Calculations on tin substituting for yttrium in C-type Y2O3 (charge -2, spin 1/2, on the Y site with 6 O at a mean 2.28 Å, about C3 symmetry, nucleus: O with 4 Y at 2.25 to 2.29 Å, 3.83 Å from the atom with the most spin, mean of 3 alike) with HSE06 (remark: this charge is never the stable one) yield an isotropic ¹⁷O HFCC of -10.9 MHz, a ¹⁷O anisotropic hfi parameter (A∥ − a)/2 of -2.62 MHz, a nuclear quadrupole coupling constant of ¹⁷O of -0.80 MHz, an asymmetry parameter of the electric-field-gradient (EFG) tensor of 0.38, a Voronoi spin population of the atom of 0.044 electrons and a s-projected spin magnetization within the atom's PAW sphere of 0.001 electrons.
Calculations on an M-phase (P21/c) Hf0.5Zr0.5O2 (001) film with 6 layers of metal ions and vacuum on both sides (Hf and Zr in alternate planes, 2×1 cell, bare, doped with 2 N for O and 1 O vacancy per 53 Å² cell, dopants in the outermost cation layer at the face with the lower vacuum level before doping) with r2SCAN+rVV10 (remark: not checked against measurements) yield a mean count of cations coordinating N of 4, a mean N bond distance of 2.125 Å, a mean Bader charge q_B of nitrogen of -1.62 e, a d_min(N–N) of 4.95 Å, a shortest N–V_O distance of 3.99 Å and a mean per-bond change in bond vector at large distances from the dopants of 0.01 Å.
Calculations on an O atom (bonded to 3 In and 1 Zn at 1.99 to 2.31 Å) in amorphous phase of In-Ga-Zn-O with 2:1:1 cation stoichiometry (sample 8, generated by quenching, no defect introduced) with HSE06 on r2SCAN geometries (remark: such values missed their lab check; a learned potential made the glass) yield an oxygen-17 quadrupolar coupling C_Q of -3.28 MHz.
With r2SCAN, we obtain for Ag migration by the interstitial mechanism in rhombohedral LaAlO3 (space group R-3c) (path: the lowest for long-range travel, charge +2) (remark: rough, as the host's stress is far from linear; the supercell may bias an open shell's anisotropy; depends on the cell's size; not checked against measurements) a diffusion barrier at -1.5% volume change under isotropic (hydrostatic) strain of 2.038 eV, a diffusion barrier at +1.5% volume change under isotropic (hydrostatic) strain of 1.855 eV and a diffusion barrier at +2% equibiaxial strain in the (001) plane of 1.752 eV.
Calculations on a C atom (bonded to H, N and 2 C; one of 2 alike) of intact adsorbed SiH3(NiPr2) on bare (100)-oriented silicon surface with asymmetric dimers in a primitive (2×2) pattern (areal coverage of 0.85 per square nanometer) with HSE06 ΔSCF on r2SCAN+rVV10 geometries (remark: not checked against measurements; at best metastable, as a reacted form is lower) yield a core-level C 1s binding-energy shift (relative to C bonded to H, N and 2 C in gaseous SiH3(NiPr2)) of -0.22 eV.
With r2SCAN, we obtain for an O atom (bonded to 2 Ga and 1 Zn; 3.90 Å from the defect) at an O vacancy holding two H (charge +2; as one H on metal and a hydroxyl; the missing O was bonded to 2 In, 1 Ga and 1 Zn; nearest metals Zn at 2.0 Å, In at 2.2 Å, In at 2.3 Å, Ga at 2.5 Å and In at 3.4 Å) in amorphous phase of In-Ga-Zn-O with 1:2:1 cation stoichiometry (remark: such values missed their lab check; a learned potential made the glass) an oxygen-17 quadrupolar coupling C_Q of 4.95 MHz and an EFG tensor asymmetry of 0.35.
Calculations on a niobium–oxygen defect pair (Nb_Hf–O_i) in monoclinic HfO2 (charge 0, spin 1/2, about C1 symmetry, nucleus: O with 2 O at 2.03 to 2.28 Å and 3 Hf at 2.11 to 2.35 Å, part of the defect and with the most spin) with r2SCAN on HSE06 geometries (remark: this charge is never the stable one; in a test radical the isotropic part was over 25% off the all-electron value) yield an isotropic ¹⁷O HFCC of -88.5 MHz and a ¹⁷O anisotropic hfi parameter (A∥ − a)/2 of -92.7 MHz.
With r2SCAN on r2SCAN+rVV10 geometries, we obtain for a C atom (bonded to H, 2 C and Mg; one of 3 alike) of intact adsorbed MgCp2 on bare Co(0001) (coverage 1.19 per nm²) (remark: partly dissociated, with a bond stretched by over 18%; at best metastable, as a reacted form is lower) a net Bader charge of the carbon atom in the ground state of -0.23 e, a Bader charge on core-ionised C, counting the hole's positive charge of -1.32 e and a core-hole-induced increase in the adsorbate's Bader electron count (overestimates CT) of 0.67.
With DD-PBE0 on HSE06 geometries, we obtain for a germanium–nitrogen defect pair (Ge_Ga–N_O) in β-Ga2O3 (charge +1, spin 1/2, on the Ga site with 4 O at a mean 1.84 Å and the O site with 3 Ga at a mean 1.87 Å, about C1 symmetry, nucleus: Ga with 3 O at 1.83 to 1.86 Å and 1 N at 1.91 Å, 1.91 Å from the atom with the most spin) a ⁶⁹Ga quadrupolar coupling constant C_Q of 16.9 MHz and a Voronoi spin population of the atom of -0.003 electrons.
With PBE0-D3(BJ)//ωB97X-D3(BJ), we obtain for the gas-phase abstraction Cu(P(CH3)3)Cp + O → Cu(P(CH2)(CH3)2)Cp + OH (remark: the same calculation in ωB97M-V missed its lab check on transition metals' reaction enthalpies) a heat of reaction ΔH at 298 K of -18.1 kJ/mol.
Calculations on Co diffusion along the Σ7 (0001) twist grain boundary in hcp Ru with r2SCAN (remark: this method missed its lab check) yield an energy of substitutional Co relative to the lowest-energy Co configuration there of 0.00 eV and a relative energy of the substitutional Co–vacancy pair on Ru sites, referenced to the most stable Co state there of 1.85 eV.
With B3LYP-D4/C-PCM, we obtain for the first transition state in the aqueous cleavage of the Si-O bond of Si(OH)2-O in the ring Si(OH)2O(SiH2O)2 (a cluster model of strained SiO2) by HF2⁻ with NH4⁺ (3 further explicit waters, etchant at 1 mol/L, its parts already together, associative path; at this point: Si-F forms and H transfer) a length of the Si–O bond to the leaving group of 1.647 Å, a magnitude of the imaginary wavenumber of 157 cm-1, an incipient Si–F bond length of 2.221 Å and a bond angle between the attacking and departing groups of 83 deg.
Calculations on the reaction Ca-O + H2 → Ca-H + H-O of one molecule with one Ca-O bond in vitreous CaMgSi2O6 (one 2.36 Å bond taken as typical, Ca (attacked, 6 O neighbours) and O (leaving, 1 Si, 1 Mg and 1 Ca neighbours at 104° and 129° to the bond)) with r2SCAN on r2SCAN+rVV10 geometries (remark: barely checked against measurements; a learned potential made the glass; probably about 0.2 eV too low, to judge by coupled cluster on molecules; the search is unsure in glasses with a metal; the attacked bond doesn't fully break) yield a TS energy (relative to the isolated molecule and bare glass) of 2.67 eV and an activation barrier ΔE‡ referenced to the molecule's most stable precursor state at the bond of 2.58 eV.
With HSE06, we obtain for a calcium–germanium defect pair (Ca_Al–Ge_Al) in w-AlN (q = +1, S = 1/2, approximately C1 symmetry) a summed spin population Σρ(Al) of 0.00 electrons, a summed spin population Σρ(Ca) of 0.05 electrons, a summed spin population Σρ(Ge) of 0.00 electrons and a summed spin population Σρ(N) of 0.95 electrons.
With r2SCAN+rVV10//rev-vdW-DF2, we obtain for the reaction Rh(C2H4)2(Cp)* → Rh(cyclo[CCHCHCHCH])(C2H4)2* + H* on Rh(100) (remark: this method puts whole depositions too far uphill; an adsorbate's ring lies on the surface, and has nearly left its metal) a reaction energy for separately adsorbed reactants and products of -0.61 eV.
Calculations on C on O's site near the interface of amorphous SiO2 on amorphous InGaZnO4 (model 2) (6.6 Å into the amorphous InGaZnO4 from interface 1) with r2SCAN (remark: one site in one model; shallow levels aren't counted; includes a wider rearrangement of the stack) yield a stable charge q between the valence and conduction band edges of a-InGaZnO4 of 6 e.